Calculated properties

amorphous SiO₂ surface with an OH density of 4.1 nm⁻², (cyclopentadienyl)tris(dimethylamido)hafnium adsorbed on a full inhibitor layer of bis(dimethylamino)dimethylsilane (bound by SiMe2(NMe2)2 + H* → SiC4H12N* + C2H7N; 2.1 per nm²), less one molecule per cell,, 1.45 nm² cell by rev-vdW-DF2//r²SCAN+rVV10 (remark: not checked against measurements; one patch of a glass that a learned potential made; the reference layer relaxed to a lower form; the slab has a lower form) → molecular adsorption energy (negative if bound) -0.81 eV
clean (110) surface of tungsten, 3-hexyne adsorbed, 1.13 nm² cell by r²SCAN+rVV10 → molecular adsorption energy (negative if bound) -5.03 eV
bare amorphous Al2O3, HfCl4 adsorbed, 1.11 nm² cell by r²SCAN+rVV10 (remark: one patch of a glass that a learned potential made) → molecular adsorption energy (negative if bound) -3.08 eV
bare TiN(100), tricarbonyl(2,3-dimethylbutadiene)ruthenium adsorbed on a full inhibitor layer of trimethoxy(propyl)silane (bound by Si(nPr)(OMe)3 → SiC5H13O2* + CH3O*; 1.7 per nm²), 1.78 nm² cell by rev-vdW-DF2//r²SCAN+rVV10 (remark: not checked against measurements; its electronic state is in doubt) → molecular adsorption energy (negative if bound) -0.49 eV
a-Si₃N₄ with an areal density of 4.3 per nm² for NH₂ and 4.3 per nm² for NH, dimethylbis(methylcyclopentadienyl)hafnium adsorbed on a full inhibitor layer of acetic acid (bound by AcOH + NH2* → C2H3O2* + NH3; 4.3 per nm²), 1.16 nm² cell by optB88-vdW//r²SCAN+rVV10 (remark: not checked against measurements; one patch of a glass that a learned potential made; the slab has a lower form) → molecular adsorption energy (negative if bound) -1.21 eV
clean (111) surface of copper, bis(cyclopentadienyl)ruthenium adsorbed on a full inhibitor layer of ethanol (bound by EtOH → C2H5O* + ½ H2; 4.7 per nm²), 1.48 nm² cell by rev-vdW-DF2//r²SCAN+rVV10 (remark: not checked against measurements; the inhibitors move aside, over an unknown barrier) → molecular adsorption energy (negative if bound) -0.46 eV
hydroxylated monoclinic HfO2(-111), with 2.3 terminal OH and 2.3 bridging OH per nm², tetrakis(dimethylamido)hafnium adsorbed, 1.31 nm² cell by HSE06-D3(BJ)//r²SCAN+rVV10 (remark: not checked against measurements) → molecular adsorption energy (negative if bound) -3.15 eV
amorphous TiO₂ surface with an OH density of 4.1 nm⁻², tetrakis(tert-butoxo)hafnium adsorbed, 1.46 nm² cell by optB88-vdW//r²SCAN+rVV10 (remark: not checked against measurements; crowded by its periodic images; one patch of a glass that a learned potential made) → molecular adsorption energy (negative if bound) -2.66 eV
clean (110) surface of molybdenum, (diisopropylamino)silane adsorbed on a full inhibitor layer of (dimethylamino)trimethylsilane (bound by SiMe3(NMe2) → SiC5H14N* + ½ H2; 2.0 per nm²), less one molecule per cell,, 1.54 nm² cell by r²SCAN+rVV10 (remark: not checked against measurements) → molecular adsorption energy (negative if bound) -3.44 eV
bare Ru(0001), (2,4-dimethylpentadienyl)(ethylcyclopentadienyl)ruthenium adsorbed on a full inhibitor layer of butanethiol (bound by BuSH → C4H9S* + ½ H2; 5.7 per nm²), less one molecule per cell,, 1.57 nm² cell by r²SCAN+rVV10 (remark: not checked against measurements) → molecular adsorption energy (negative if bound) -0.63 eV
disordered RuO₂/Ru(0001) with 3.8 OH nm⁻², a stand-in for ruthenium's native oxide, (dimethylamino)trimethylsilane adsorbed, 1.57 nm² cell by RPBE//r²SCAN+rVV10 (remark: not checked against measurements; includes a change of the surface's moments; includes a rearrangement of the surface; its electronic state is in doubt; one patch of a glass that a learned potential made) → molecular adsorption energy (negative if bound) 0.26 eV
clean (0001) surface of cobalt, MoO2Cl2 adsorbed on a full inhibitor layer of acetylacetone (enol) (bound by Hacac → C5H7O2* + ½ H2; 2.7 per nm²), less one molecule per cell,, 1.47 nm² cell by rev-vdW-DF2//r²SCAN+rVV10 (remark: not checked against measurements) → molecular adsorption energy (negative if bound) -2.04 eV